DFT results

| Crystal | Space group | System | Method | Result |
|---|---|---|---|---|
| delafossite LuAgO2 | - | - | SevenNet-0 (machine-learned potential) | cell volume per atom 15.8 Å3/atom |
| Ga2STe2 | I4_1md | - | GGA-PBEsol | ΔH_f -0.33 eV/atom |
| ScBiO4 | C2/c | - | GGA-PBEsol | calculated band gap 0.78 eV |
| In2Al5As6P | R3m | - | r²SCAN | calculated density 4.171 g/cm^3; average nearest-neighbor distance ⟨d_NN⟩ 2.459 Å; lattice parameter a 4.079 Å; cell parameter along the c axis 70.02 Å; average P-site bond length (4 nearest neighbors) 2.484 Å |
| Co2Sn3Pb | Fmm2 | - | HISS+SOC | cell volume per atom 17.9 Å3/atom |
| Ba2ScTiO6 | Fm-3m | - | TM | electronic DOS in a window of about ±0.2 eV centered on the Fermi energy 0.673 states/eV per atom |
| NaLiAu2F8 | C2/m | +1.2% equibiaxial strain in (001) | GGA-PBEsol | cell volume per atom 14.7 Å3/atom |
| LaGaSi | P-6m2 | - | HSE | electronic DOS in a window of about ±0.2 eV centered on the Fermi energy 0.210 states/eV per atom; mean carrier speed at the Fermi energy 4.853 10⁵ m/s |